LaBe3N3 [#223] was studied in DFT (r2SCAN), where its calculated density equals 5.47 g/cm³, its signed distance to the hull of all other phases (positive above) equals 121 meV atom⁻¹ and its cohesive energy equals 5.43 eV/atom.
Within DFT (r2SCAN), NaMgCl3 [R-3] is found to have a calculated density of 2.26 g/cm³, a signed distance to the hull of all other phases (positive above) of 7 meV atom⁻¹ and a cohesive energy of 3.46 eV/atom.
Within RPBE, YRu2P2(001) [#139] is found to have a N adsorption energy (RPBE) of -0.85 eV.
Within DFT (r2SCAN), CsPaO3 [#221] is found to have a magnetic moment of 0.00 μ_B/atom.
Within DFT (PBE), NbS2 [P63/mmc] is found to have a formation enthalpy of -1.06 eV/atom. As measured, NbS2 (phase not stated) has a formation enthalpy of -356 kJ/mol (298.15 K).
CuAlTe2 (copper aluminium ditelluride) [#26] was studied in DFT (r2SCAN), where its theoretical energy band gap equals 1.22 eV. In experiments on CuAlTe2 (I-42d), the band gap is 2.06 eV (approximate).
La3Ni2IrAl3(10-10) [#189] (spin polarization neglected) was studied in DFT (r2SCAN), where its surface energy γ equals 1.16 J m-2.
Within DFT (r2SCAN), (1O + 2Ru + 1H)/Ru(0001) in geometry 190529 is found to have a net change in energy since the start of -1.02 eV.
threefold vacancy in HfO2, 4 nm on 3.85 nm of SiO2 was studied in HSE06 defect levels and relaxation energies in a Poisson and trap-rate device model, where its memory window (MW) equals 4.45 V, its log10 of the retention time in seconds equals 9.96 and its common logarithm of the time to erase in seconds equals 0.393.
Within DFT (PBEsol), Na3NO4 [R3c] is found to have a magnetic moment of 0.00 μ_B/atom.
Within HSE06 multiphonon and radiative capture coefficients in Shockley-Read-Hall statistics, Sr incorporated in a 4-nanometer Ga19In17N36 film is found to have a log10 SRH carrier lifetime of -8.47 s.
Si: silicon with 1 C, 1 F and 1 H added, and 3 Si removed, in charge state −1, structure 4805cc was studied in PBEsol, where its net change in energy since the start equals -2.04 eV.
Ge grown at 800 °C and doped with Ga to 10^20 cm⁻³ was studied in HSE (25% exact exchange in Si, 33% in Ge) defect energies in mass action, where its log₁₀ of the free-hole density n_h in cm⁻³ equals 20.00 and its dopant supersaturation equals -0.428 eV.
CaHfSiO5 [C2/c] was studied in DFT (r2SCAN), where its average volume per atom equals 12.7 Å3/atom.
double perovskite tricalcium tellurate (gap: HSE06, wavelength: 589, thickness: 500) was studied in r2SCAN with independent particles and HSE06's gap, at 589 nm, where its refractive index n at 589 nm (below the direct band gap) equals 1.84 and its optical birefringence at λ = 589 nm (provided ħω is below the direct bandgap) equals 0.018.
Within PET-MAD, by classical dynamics, NaBa2H5 [#66] (element: H, temperature: 600, vacancies: 2) is found to have a log₁₀ of the hydrogen self-diffusion coefficient (or its upper limit) from molecular dynamics with a universal machine-learning potential at 600 K with 2% of H sites vacant of -5.26 cm²/s and a log₁₀ H-ion conductivity (or upper bound) at 600 K with 2% H vacancies from MD with a universal interatomic potential of -0.01 S/cm.